DFT results

LDA run on AuNiIn₂ [P3m1, no. 156] (remark: doubtful: it includes the strain energy of another functional's geometry) finished: formation energy per atom = 0.1 eV per atom
r²SCAN-L run on ScZr5 [Cm] (remark: doubtful: it includes the strain energy of another functional's geometry) finished: formation energy per atom = 0.0 eV per atom